Within ωB97X-D3(BJ), gaseous MoF5(NHMe)⁺ (doublet, cation of: pentafluoro(methylamido)molybdenum) (remark: the ion is at best metastable) is found to have a zero-point energy of 1.789 eV.
Within r²SCAN+rVV10, the band of the symmetric Ge-H stretch of GeH3 bonded to Si (one mode per cell) at the reacting site after the step GeH4(g) → GeH3* + H* (at an adatom and the nearest rest atom (bare Si and bare Si)) on clean Si(111)-2×2 with adatoms (in-plane cell area of 1.5 nm²) (remark: the product may have lower forms) is found to have a harmonic wavenumber of 2123 cm-1, an anharmonic wavenumber (Morse estimate) of 2045 cm-1 and a harmonic wavenumber with D in place of H of 1505 cm-1.
Within LAK on r²SCAN geometries, an O atom (bonded to 3 In; 3.15 Å from the defect) at interstitial H (charge -1; as H on metal; nearest metals In at 1.8 Å, In at 2.0 Å, In at 2.9 Å, In at 3.0 Å and Ga at 3.0 Å) in amorphous In-Ga-Zn-O (In:Ga:Zn = 4:1:1) (remark: such values missed their lab check; a learned potential made the glass; usually not the lowest form at this charge) is found to have a quadrupole coupling C_Q of ¹⁷O of 4.51 MHz.
H2 adsorbed on the (010) surface of NiSi with mixed Ni/Si termination (lattice parameters b < a < c) was studied in rev-vdW-DF2 (remark: this method missed its lab check), where its adsorption energy (negative if bound) equals -0.10 eV.
Within r²SCAN+rVV10, the reaction N-H* + HfCl4 → N-HfCl3* + HCl on NH-terminated TiN(111) (a full NH monolayer on the sites of the next N layer) (A = 0.93 nm² per cell) (remark: this method missed its lab check on barriers) is found to have an activation barrier (from the adsorbed state) of 0.43 eV and a transition-state energy (relative to the separated reactants) of -1.14 eV.
Sb adatom on a freestanding h-BN monolayer was studied in rev-vdW-DF2 (remark: not checked against measurements), where its binding energy of the free neutral atom to the sheet (positive if bound) equals 0.18 eV.
Within r²SCAN-D4//ωB97X-D3(BJ), the gas-phase reaction SiCl3(CH2CH2CH3) + Si(OH)3(Si(OH)3) → Si(OH)3(SiCl2(CH2CH2CH3)) + SiCl(OH)3 (second reactant: a molecular model of an oxygen vacancy, which is an Si-Si bond; surface modeled: silica) (remark: not checked against measurements) is found to have a reaction enthalpy at 298 K of -18.1 kJ/mol.
Within scalar-relativistic MP2, an isolated pair of neutral Ti and Ga atoms (lowest electronic state found, head-on collision, by centre-of-mass energy) (remark: not checked against measurements) is found to have a distance of closest approach (at 1 eV) of 1.959 Å, a distance of closest approach (at 3 eV) of 1.730 Å, a distance of closest approach (at 10 eV) of 1.515 Å, a distance of closest approach (at 30 eV) of 1.261 Å, a distance of closest approach (at 100 eV) of 0.989 Å and a distance of closest approach (at 300 eV) of 0.742 Å.